FrRbBr2 (R-3m) by r2SCAN+rVV10 → mean Bader charge (Fr) 0.84 e, mean Bader charge (Rb) 0.84 e, mean Bader charge (Br) -0.84 e
SrAg2O2 (I41/amd) by r2SCAN → field gradient Vzz (O) -5.12 ×10²¹ V/m², field gradient's asymmetry (O) 0.29, quadrupole coupling size (O) 3.17 MHz, highest NQR line (O) 0.936 MHz
C14H11ClN2OS (P-1) by r2SCAN+rVV10 → electrons per atom (filled shells, C 2p) 2.7, band centre from the valence band top (filled shells, C 2p) -4.99 eV, electrons per atom (filled shells, H 1s) 0.7, band centre from the valence band top (filled shells, H 1s) -6.19 eV, electrons per atom (filled shells, O 2p) 4.6, band centre from the valence band top (filled shells, O 2p) -3.84 eV
NbNi3Si2 (C2/m) by r2SCAN → reflectance (450 nm) 49 %, reflectance (550 nm) 50 %, reflectance (633 nm) 51 %, reflectance (650 nm) 52 %
Hf2Si (I4/mcm) by r2SCAN → elastic constant (C11) 275 GPa, elastic constant (C12) 89.2 GPa, elastic constant (C13) 79.4 GPa, elastic constant (C33) 288 GPa, elastic constant (C44) 129 GPa, elastic constant (C66) 97.0 GPa
V14MoAl (P4/mmm) by r2SCAN → states at the Fermi level per eV per atom of its element (V 3d) 1.32, states at the Fermi level per eV per atom of its element (Mo 4d) 0.62, states at the Fermi level per eV per atom of its element (Al 3p) 0.45
BaCu2V2O8 (P-1) by r2SCAN → mean field temperature 166 K, Curie Weiss temperature -117 K, magnon bandwidth 110 meV, fastest magnon speed 36 km/s
Sc2Zr3Zn3 (Immm) by r2SCAN → mean Bader charge (Sc) 1.03 e, mean Bader charge (Zr) 0.63 e, mean Bader charge (Zn) -1.32 e
CrCo2ZnN (P4/mmm) by r2SCAN → interband ε2 (3 eV) 11, interband ε2 (5 eV) 10
Sr13Y6F43 (R3) by r2SCAN → mean Bader basin volume (Sr) 16.0 Å³, mean Bader basin volume (Y) 12.6 Å³, mean Bader basin volume (F) 13.9 Å³
Y6GeTe2S3 (C2/m) by r2SCAN → permittivity at 633 nm (ε1) 1.0, permittivity at 633 nm (ε2) 6.7
Sr3CoIrO6 (C2/c) by r2SCAN+U shifted to the HSE06 gap → refractive index at 589 nm (at 30° from c) 1.67, refractive index at 589 nm (along b) 1.90, refractive index at 589 nm (at 33° from a) 2.18